{"formula": "amorphous In-Zn-O with In:Zn = 1:3", "case": "Zn atom (bonded to 4 O; 2.43 Å from the defect) at interstitial H (charge -1; as a hydroxyl; nearest metals Zn at 2.3 Å, Zn at 2.4 Å, Zn at 2.4 Å, In at 2.7 Å and Zn at 2.8 Å)", "xc": "LAK on r²SCAN geometries", "remark": "such values missed their lab check; a learned potential made the glass; it may ionize in a larger cell; metals trap two of the electrons, and in HSE06 such forms are almost never as stable as charge +1; includes a lasting rearrangement of the glass", "⁶⁷Zn NQCC (C_Q) [MHz]": -16.1}
{"formula": "amorphous In-Zn-O with In:Zn = 1:2", "case": "Zn atom (bonded to 4 O; 2.73 Å from the defect) at an O vacancy holding one H (charge +1; as H on metal; the missing O was bonded to 2 In and 2 Zn; nearest metals Zn at 1.9 Å, In at 2.1 Å, In at 2.2 Å, Zn at 2.7 Å and Zn at 3.4 Å)", "xc": "DFT (r2SCAN)", "remark": "such values missed their lab check; a learned potential made the glass; includes a lasting rearrangement of the glass", "⁶⁷Zn NQCC (C_Q) [MHz]": 26.6, "quadrupole asymmetry parameter η": 0.27}
{"formula": "amorphous Ga-Zn-O with Ga:Zn = 1:2", "case": "Zn atom (bonded to 4 O; 3.85 Å from the defect) at an O vacancy (charge +2; the missing O was bonded to 1 Ga and 2 Zn; nearest metals Zn at 2.1 Å, Zn at 2.1 Å, Ga at 2.5 Å, Zn at 2.9 Å and Zn at 3.3 Å)", "xc": "DFT (r2SCAN)", "remark": "such values missed their lab check; a learned potential made the glass; includes a lasting rearrangement of the glass", "⁶⁷Zn NQCC (C_Q) [MHz]": 25.7, "quadrupole asymmetry parameter η": 0.28}
{"formula": "amorphous Ga-Zn-O with Ga:Zn = 1:5", "case": "Zn atom (bonded to 3 O; to 4 O without the defect; 3.96 Å from the defect) at interstitial H (charge -1; as a hydroxyl; nearest metals Zn at 2.4 Å, Zn at 2.5 Å, Zn at 2.5 Å, Zn at 2.6 Å and Ga at 2.8 Å)", "xc": "LAK on r²SCAN geometries", "remark": "such values missed their lab check; a learned potential made the glass; metals trap two of the electrons, and in HSE06 such forms are almost never as stable as charge +1; includes a lasting rearrangement of the glass", "⁶⁷Zn NQCC (C_Q) [MHz]": 49.8}
{"formula": "amorphous In-Ga-Zn-O (In:Ga:Zn = 1:3:6)", "case": "Zn atom (bonded to 4 O; 3.76 Å from the defect) at an O vacancy holding one H (charge +1; as H on metal; the missing O was bonded to 2 Ga and 2 Zn; nearest metals Zn at 1.8 Å, Ga at 1.9 Å, Ga at 2.4 Å, Zn at 2.4 Å and Ga at 3.5 Å)", "xc": "LAK on r²SCAN geometries", "remark": "such values missed their lab check; a learned potential made the glass", "⁶⁷Zn NQCC (C_Q) [MHz]": -26.8}
{"formula": "amorphous In-Zn-O with In:Zn = 1:5", "case": "Zn atom (bonded to 3 O; to 4 O without the defect; 3.11 Å from the defect) at an O vacancy holding one H (charge +1; as H on metal; the missing O was bonded to 1 In and 3 Zn; nearest metals In at 2.0 Å, Zn at 2.1 Å, Zn at 2.3 Å, Zn at 3.1 Å and Zn at 3.2 Å)", "xc": "HSE06 on r²SCAN geometries", "remark": "such values missed their lab check; a learned potential made the glass", "⁶⁷Zn NQCC (C_Q) [MHz]": 55.6}
{"formula": "amorphous In-Zn-O with In:Zn = 1:1", "case": "Zn atom (neighbours O at 1.93, 1.96 and 2.11 Å; H at 1.70 Å; nearest metal Zn at 2.62 Å; 1.7 Å from the defect) at interstitial H (charge -1; as H on metal; nearest metals Zn at 1.7 Å, Zn at 1.7 Å, Zn at 2.1 Å, In at 3.4 Å and Zn at 3.5 Å)", "xc": "DFT (r2SCAN)", "remark": "such values missed their lab check; a learned potential made the glass; usually not the lowest form at this charge; includes a lasting rearrangement of the glass; the sign means little, as η is near 1", "⁶⁷Zn NQCC (C_Q) [MHz]": 14.0, "quadrupole asymmetry parameter η": 0.95}
{"formula": "amorphous Ga-Zn-O with Ga:Zn = 1:1", "case": "Zn atom (bonded to 4 O at 1.86 to 2.12 Å), defect-free, melt-quenched sample 4", "xc": "DFT (r2SCAN)", "remark": "such values missed their lab check; a learned potential made the glass", "⁶⁷Zn NQCC (C_Q) [MHz]": -27.6, "quadrupole asymmetry parameter η": 0.84}